Computed values

r2SCAN with HSE06's opening gives amorphous SiO2/largely crystalline HfO2 with an oxide layer whose cations are 75% Ba and 25% Nb (remark: a learned potential made the glass) a calculated VBM-to-CBM gap of the slab of 4.556 eV.
r2SCAN with HSE06's opening predicts that amorphous SiO2/largely crystalline HfO2 with an oxide layer whose cations are 50% Ca and 50% Sc (remark: a learned potential made the glass) has a calculated VBM-to-CBM gap of the slab of 4.926 eV.
r2SCAN with HSE06's opening gives amorphous SiO2/largely crystalline HfO2 with an oxide layer whose cations are 75% Ce and 25% Dy (remark: a learned potential made the glass; 4f levels left out) a calculated VBM-to-CBM gap of the slab of 2.756 eV.
r2SCAN with HSE06's opening predicts that amorphous SiO2/largely crystalline HfO2 with an oxide layer whose cations are 50% Ho and 50% W (remark: a learned potential made the glass; 4f levels left out) has a calculated VBM-to-CBM gap of the slab of 3.935 eV.
r2SCAN with HSE06's opening gives amorphous SiO2/predominantly crystalline HfO2 with an oxide layer of 50% neodymium and 50% scandium at 3.6×10¹⁴ cations/cm² (remark: a learned potential made the glass; this method failed its lab check; 4f levels left out) a calculated VBM-to-CBM gap of the slab of 5.134 eV.
r2SCAN with HSE06's opening predicts that amorphous SiO2/largely crystalline HfO2 with an oxide layer whose cations are 75% Sc and 25% V (remark: a learned potential made the glass) has a calculated VBM-to-CBM gap of the slab of 3.565 eV.